Calculated properties

According to r2SCAN+rVV10, the band of the O-H stretch of OH bonded to Hf (the lower in wavenumber of 2 such; one mode per cell) at the reacting site after the step O-HfCl2(OH)* + H2O → O-HfCl(OH)2* + HCl (earlier: HfCl4 binds at O-H and loses Cl as HCl, then H2O replaces the grafted group's Cl with OH, releasing HCl) on α-cristobalite SiO2(101) with a single-silanol density of 4.9 nm⁻² (1.6 nm² cell) (remark: not checked against measurements; the product may have lower forms) has an infrared intensity (per cell, field normal to the surface) of 21 km/mol.